Simulation summary

Task: estimate the optB88-vdW result for a 2D sheet of rhombohedral ScGeBiTe4 in R3m (1 layer) (remark: doubtful).
Answer: electron affinity χ 4.98 eV

Task: estimate the SOGGA result for Ir incorporated on the Co sublattice in orthorhombic PtCo2Hf5 in Fmmm (1 in 8) (remark: doubtful: it includes the strain energy of another functional's geometry).
Answer: substitutional energy -0.84 eV